Computed values

Crystal  Space group  Case  Method  Electron affinity (EA) [eV]
TlSe-type KInS$_{2}$  -  (100) face, slab thickness = 15.4 Å  HSE06  3.37
NaAuC$_{2}$  P4/mmm, No. 123  (110) face, slab thickness = 5.3 Å  HSE06  3.16
CsZnInP$_{2}$  C2/m, No. 12  (010) face, slab thickness = 4.2 Å  BEEF-vdW  2.81
YCuSTe  P2$_{1}$/c, No. 14  (010) face, slab thickness = 3.7 Å  PBEsol  2.78